* gallium nitride (P63mc, No. 186), N primary knock-on atom (PKA), WZ, 4 bonds to Ga, 192-atom cell, 0 K, knock-on ≈3° off [11-20], 38° from head-on with a bonded atom, impact parameter b = 0.2 Å to N 3.2 Å ahead: r2SCAN molecular dynamics (remark: not checked against measurements; may be off, as a trajectory didn't conserve energy well) threshold displacement energy (for any lasting damage) 15.0 eV, threshold displacement energy (for a Frenkel pair, not necessarily of the struck atom) 15.0 eV